First-principles data

GaBNP (Pmc2_1, no. 26), Al at the B position, 1 in 8; DFT-LDA (remark: doubtful: it includes the strain energy of another functional's geometry); substitution energy: -0.72 eV
Cs2PdH2 (I4/mmm, no. 139), Ba at the Cs position, 1 in 10; PET-OMat-S (machine-learned potential); substitution energy: -0.68 eV
Nb3B4 (C2/m, no. 12), vanadium at the Nb position (7-fold site), 1 in 15; DFT (r2SCAN); substitution energy: 0.20 eV
Cd2HgSe2Te (Cm, no. 8), As at the Se position (site 3 of 4), 1 in 12; DFT (PBEsol); substitution energy: 1.63 eV